First-principles data

compound  space group  functional  result
SrPdF4  I4/mcm  r2SCAN  phonon cutoff frequency 564 cm-1; frequency of the highest longitudinal optical (LO) mode at the Γ point 561 cm-1; mean vibrational frequency 246 cm-1; equivalent Debye temperature for the first phonon frequency moment 472 K; widest phononic band gap 84 cm-1; zero-point vibrational energy (ZPVE) 45.8 meV atom⁻¹
FeRuP4  No. 10  r2SCAN  phonon cutoff frequency 497 cm-1; mean vibrational frequency 320 cm-1; equivalent Debye temperature for the first phonon frequency moment 614 K; widest phononic band gap 0 cm-1; zero-point vibrational energy (ZPVE) 59.5 meV atom⁻¹; constant-volume specific heat capacity at 298 K 0.434 kJ/(kg K)